Compound	System	Method	Remark	Result
aluminum nitride (AlN)	Si-vacancy pair (Si$_{\mathrm{Al}}$–V$_{\mathrm{Al}}$), total spin moment of 2 μB in the +2 charge state and 3 μB in the +1 charge state, with a metastable structure in the +2 charge state	HISS + one-dimensional multiphonon theory with HSE06 coupling	may be a broken-symmetry spin state; the spin is unsure; the pair isn't bound at some charges; the carrier changes its orbital on the way; such values missed their lab check badly, and real capture can be far faster	direct multiphonon-emission cross section for valence-band hole capture at 300 K, q = +1 3.6e-18 cm²
C on O's site near the interface of amorphous Al2O3 on β-Ga2O3(-201)	depth 3.4 Å in β-Ga$_{2}$O$_{3}$ (from interface 1)	TASK	one site in one model; a metastable level in HSE06; includes a wider rearrangement of the stack; an unsure charge correction; the same calculation in HSE06 missed its lab check	(+3/+2) charge-state transition level above the valence-band edge of β-Ga$_{2}$O$_{3}$ 1.46 eV